tetragonal BaO2 (I4/mmm) was studied in r²SCAN, where its formation energy per atom equals -2.09 eV per atom. Experimentally, BaO2 (I4/mmm) has a formation enthalpy of -634.3 kJ/mol (single crystal, 298 K).